1. Cu2O(100) at a bridging OH coverage of 5.6 nm⁻² (a proxy for the native oxide on Cu) versus methyl-modified amorphous SiO2 at Si-CH3 and OH coverages of 2.8 and 1.4 nm⁻², respectively (a proxy for SiOCH), initial uptake of bis(ethylcyclopentadienyl)ruthenium after the inhibitor bis(dimethylamino)dimethylsilane (100 Pa; a layer with a one-molecule gap in each cell wherever it stays, which leaves SiOCH with none), p_precursor = 10 Pa: transition-state theory on r²SCAN+rVV10 (no better than guessing on published processes) (remark: this method missed its lab check on sticking probabilities; first steps on ideal surfaces, not a film's selectivity; one patch of a glass that a learned potential made; the slab may have a lower form; this approach missed its lab check on selectivity; uptake on SiOCH may be too high; uptake on oxidised Cu is rough) lg of the uptake rate on surface-oxidised Cu relative to that on SiOCH, at 250 °C 11.5, lg of the uptake rate on surface-oxidised Cu relative to that on SiOCH, at 350 °C 8.9